Computed values

Co3Ga2Sn2 [Immm]
functional: r2SCAN meta-GGA
net magnetic moment: 0.23 μB/atom

ordered In0.5Al0.5Sb [P-4m2]
functional: r2SCAN+rVV10
net magnetic moment: 0.00 μB/atom

Ba2HOI [Cmme]
functional: r2SCAN+rVV10
net magnetic moment: 0.00 μB/atom

CuGeO3 [P2_1/c]
functional: r2SCAN+U
net magnetic moment: 0.00 μB/atom

Zn2GeS4 [I-42m]
functional: r2SCAN meta-GGA
net magnetic moment: 0.00 μB/atom

Ni2TiO4 [Fd-3m]
functional: r2SCAN+U
net magnetic moment: 0.57 μB/atom

Bi2O2(SO3) [P1]
functional: r2SCAN meta-GGA
net magnetic moment: 0.00 μB/atom

BaCd2O3 [Pmmn]
functional: HSE06 hybrid DFT
net magnetic moment: 0.00 μB/atom

chalcopyrite BeSnP2
functional: r2SCAN+rVV10
net magnetic moment: 0.00 μB/atom

rock-salt MnN [Fm-3m]
functional: r2SCAN meta-GGA
net magnetic moment: 0.00 μB/atom

Rb2LiMnH6 [P-3m1]
functional: r2SCAN meta-GGA
remark: the magnetic order is undecided
net magnetic moment: 0.20 μB/atom

LaThCo4 [R3m]
functional: r2SCAN meta-GGA
net magnetic moment: 0.00 μB/atom

L12 TiZn3
functional: r2SCAN meta-GGA
net magnetic moment: 0.00 μB/atom

RbHgSb [P6_3/mmc]
functional: MS2
net magnetic moment: 0.00 μB/atom

(ClOF2)(PF6) [Pna2_1]
functional: r2SCAN+rVV10
net magnetic moment: 0.00 μB/atom

LiBF4 [P3_121]
functional: r2SCAN meta-GGA
net magnetic moment: 0.00 μB/atom

Ba3P2O6 [P-1]
functional: r2SCAN meta-GGA
net magnetic moment: 0.00 μB/atom

Ni2V4O9 [Cc]
functional: r2SCAN+U
remark: the magnetic order is undecided
net magnetic moment: 0.13 μB/atom

SrBiMnFeO6 [R3]
functional: r2SCAN meta-GGA
net magnetic moment: 0.00 μB/atom

LaZnGa [P6_3/mmc]
functional: r2SCAN meta-GGA
net magnetic moment: 0.00 μB/atom

Co2AlO4 [Imma]
functional: r2SCAN meta-GGA
net magnetic moment: 0.00 μB/atom

BiMg2FeO6 [R3]
functional: r2SCAN meta-GGA
net magnetic moment: 0.00 μB/atom

BaLaF5 [P4/nmm]
functional: r2SCAN meta-GGA
net magnetic moment: 0.00 μB/atom

LaCuGa3 [I4mm]
functional: r2SCAN meta-GGA
net magnetic moment: 0.00 μB/atom